Simulation summary

formula; system; method; remark; result
Si(111), with one H on each top Si atom; etch step I(g) → I (on the site's own Ge), with the surface's Ge-I parted (the first reaction of I• near the Ge-Si back bond of (*Si)GeI3), 1.15 nm² cell; r2SCAN+rVV10; "this method missed its lab check on barriers; a barrierless path may exist; another bond may react more easily; semilocal DFT tends to lower or remove radicals' barriers"; "activation barrier (from the adsorbed state) 0.79 eV; reverse barrier 0.81 eV"
glassy Al2O3; reaction Al-O + H2S → Al-SH + H-O of one molecule with one Al-O bond, for the bond with the lowest-energy transition state found; r2SCAN on r2SCAN+rVV10 geometries; "barely checked against measurements; a learned potential made the glass; probably about 0.2 eV too low, to judge by coupled cluster on molecules; the search is unsure in glasses with a metal; the molecule may have easier ways to react; the attacked bond doesn't fully break; a higher saddle may lie on the way"; activation barrier (from the molecule's lowest state beside the bond) 0.31 eV